## Y2Au3Zn4Al (#115), nickel incorporated on the zinc sublattice (site 3 of 3), 1 in every 16 substituted
PBEsol results
mean density of states in a window of roughly ±0.4 eV centred on E_F: 0.478 states/eV per atom

## Nb3Zn (#223), neutral vacant niobium site, 32-atom supercell
HSE06 results
mean density of states in a window of roughly ±0.4 eV centred on E_F: 0.883 states/eV per atom

## Mo15Co (#221), neutral vacant molybdenum site (site 1 of 4), 32-atom supercell
PBEsol results
mean density of states in a window of roughly ±0.4 eV centred on E_F: 0.847 states/eV per atom
spin polarization near the Fermi level: -2.99 %
cell spin magnetic moment: 2.296 μB
maximum local spin moment: 1.065 μB

## HfZrTi2Se8 (#12)
rVV10 results
mean density of states in a window of roughly ±0.4 eV centred on E_F: 0.305 states/eV per atom
Voigt–Reuss–Hill shear modulus: 22.82 GPa
modulus of elasticity (Hill average): 56.71 GPa
VRH Poisson's ratio: 0.243

## Sr3CaRh2Ag2N2 (#69)
r2SCAN results
mean density of states in a window of roughly ±0.4 eV centred on E_F: 0.373 states/eV per atom
Voigt–Reuss–Hill shear modulus: 36.32 GPa
modulus of elasticity (Hill average): 93.18 GPa
energy of mixing ΔE_mix (reference states: Ca2RhAgN and Sr2RhAgN, both in space group P4/mmm): 11.38 meV atom⁻¹
VRH Poisson's ratio: 0.283
longitudinal wave velocity of the polycrystalline aggregate: 4.537 km/s

## MgCrO3 (#148), bismuth incorporated on the chromium sublattice, 1 in every 8 substituted
r2SCAN+rVV10 results
mean density of states in a window of roughly ±0.4 eV centred on E_F: 0.240 states/eV per atom
spin polarization near the Fermi level: 100 %
cell spin magnetic moment: 15 μB
maximum local spin moment: 2.308 μB

## Mg4AuCu (#97), silver incorporated on the copper sublattice, 1 in every 4 substituted
r2SCAN+rVV10 results
mean density of states in a window of roughly ±0.4 eV centred on E_F: 0.334 states/eV per atom

## Ta3Nb4N7 (#139), bismuth incorporated on the niobium sublattice (site 1 of 2), 12.5% Bi-doped
r2SCAN-L results
mean density of states in a window of roughly ±0.4 eV centred on E_F: 0.421 states/eV per atom